Within RPBE//rev-vdW-DF2, the reaction AlH3(N(CH3)3)* → AlH2(N(CH3)3)* + H* on Al-terminated RuAl(100) precovered with 14.9 Al per nm² (1.07 nm² cell) (remark: the layer is metastable) is found to have an apparent activation barrier, referenced to the gas-phase reactant of 0.00 eV and a transition-state destabilisation relative to the clean surface, both energies referenced to the gas (positive = less stable) of 0.44 eV. the gas-phase dissociative ionization e⁻ + AlMe2(OiPr) → AlMe2 + OiPr⁺ (rearranged) + 2 e⁻ was studied in CCSD(T)//ωB97X-D3(BJ) (remark: not checked against measurements), where its thermodynamic threshold (T = 0 K) equals 10.85 eV.